We ran r2SCAN+rVV10 on Pt (001) deposited on MgWO4 (010) (wolframite structure) and found that its film–substrate separation is 2.23 Å.
We ran r2SCAN+rVV10 on NiAl (110) deposited on C (0001) (graphite structure) and found that its film–substrate separation is 3.71 Å.
When Rh (001) deposited on SrHfO3 (001) (orthorhombic perovskite structure) is calculated with r2SCAN+rVV10, the film–substrate separation is 1.55 Å.
When Ni (111) deposited on LiCl (001) (rock salt structure) is calculated with r2SCAN+rVV10, the film–substrate separation is 2.64 Å.
We ran r2SCAN+rVV10 on Co (0001) deposited on ZnO (11−20) (wurtzite structure) and found that its film–substrate separation is 1.69 Å.
When Sb(0001) on AlF3(11−20) (rhombohedral trifluoride structure) is calculated with r2SCAN+rVV10, the film–substrate separation is 2.19 Å.
When Y (0001) deposited on Pd2Si (11−21) (Fe2P structure) is calculated with r2SCAN+rVV10, the film–substrate separation is 2.04 Å.
When Re (0001) deposited on LiCl (001) (rock salt structure) is calculated with r2SCAN+rVV10, the film–substrate separation is 2.95 Å.
We ran r2SCAN+rVV10 on Ta (110) deposited on TaN (110) (rock salt structure) and found that its film–substrate separation is 1.61 Å.
We ran r2SCAN+rVV10 on Rh(111) on GeO2(101) (rutile structure) and found that its film–substrate separation is 1.76 Å.
When Al (111) deposited on MoO2 (010) (tugarinovite structure) is calculated with r2SCAN+rVV10, the film–substrate separation is 1.27 Å.
We ran r2SCAN+rVV10 on Cu (001) deposited on TeO2 (101) (paratellurite structure) and found that its film–substrate separation is 1.89 Å.
We ran r2SCAN+rVV10 on Os (0001) deposited on BN (0001) (layered boron nitride structure) and found that its film–substrate separation is 3.47 Å.
When Co (0001) deposited on MgWO4 (010) (wolframite structure) is calculated with r2SCAN+rVV10, the film–substrate separation is 2.09 Å.
We ran r2SCAN+rVV10 on Ag (001) deposited on BeAl2O4 (100) (olivine structure) and found that its film–substrate separation is 2.02 Å.
When Fe (110) deposited on ZnTiO3 (0001) (ilmenite structure) is calculated with r2SCAN+rVV10, the film–substrate separation is 1.87 Å.
We ran r2SCAN+rVV10 on Pt (111) deposited on Li2SiO3 (100) (lithium metasilicate structure) and found that its film–substrate separation is 2.47 Å.
When In (101) deposited on Ca-terminated CaZrO3 (010) (orthorhombic perovskite structure) is calculated with r2SCAN+rVV10, the film–substrate separation is 2.64 Å.
When Hf (0001) deposited on LiYF4 (112) (scheelite structure) is calculated with r2SCAN+rVV10, the film–substrate separation is 1.84 Å.
We ran r2SCAN+rVV10 on In (101) deposited on LiF (110) (rock salt structure) and found that its film–substrate separation is 2.83 Å.
We ran r2SCAN+rVV10 on Pt (001) deposited on TiN (001) (rock salt structure) and found that its film–substrate separation is 1.98 Å.
When Au (111) deposited on Bi2O3 (−101) (bismite structure) is calculated with r2SCAN+rVV10, the film–substrate separation is 2.31 Å.
We ran r2SCAN+rVV10 on CuZn (110) deposited on LiYF4 (101) (scheelite structure) and found that its film–substrate separation is 2.24 Å.
When Ni (001) deposited on O-terminated PtCoO2 (0001) (delafossite structure) is calculated with r2SCAN+rVV10, the film–substrate separation is 1.75 Å.